Computed values

[r2SCAN] CaLaPd2Al4 (No. 38): reflectance (λ = 450 nm) = 55 %, reflectance (λ = 550 nm) = 53 %, reflectance (λ = 633 nm) = 52 %, reflectance (λ = 650 nm) = 52 %
[r2SCAN+rVV10] Ca2YAgSe4 (No. 10): shortest Y–Se bond length = 2.86 angstrom, shortest Ag–Se bond length = 2.90 angstrom, shortest Ca–Se bond length = 2.90 angstrom
[r2SCAN] Co2SnP (No. 59): L* value = 74, color coordinate a* = 4, colour coordinate b* = 5, C* value in CIELAB color space = 6
[r2SCAN] Sr2PtAg3Sn4 (No. 115): atomic volume = 25 A^3/atom